First-principles data

* NiZrF6 [Fm-3m], +1.5% biaxial strain in the (001) plane: PBE0-1/3 largest on-site spin moment 1.841 μB, total energy per atom referenced to zero strain 4.941 meV/atom, average in-plane normal stress (+ tensile, − compressive) 3.146 GPa
* Mg2ZnCo2O5 [Imm2]: r2SCAN+rVV10 largest on-site spin moment 2.500 μB